Calculated properties

## α-cristobalite SiO2(101) with 4.9 single silanols per nm², reaction O-Si(SiCl3)Cl2* + NH3 → O-SiCl2(NH2)* + SiHCl3 (co-reactant's ligand exchange; following O-H* + Si2Cl6 → O-Si(SiCl3)Cl2* + HCl; the grafted Si is bonded to one O of the surface; SiCl3 = trichlorosilyl), 1.63 nm² cell
transition-state theory on r2SCAN+rVV10 results
remark: this method missed its lab check on barriers
log10(k/s⁻¹) from the adsorbed state at 300 °C: 2.4
log10(k/s⁻¹) from the adsorbed state at 400 °C: 3.9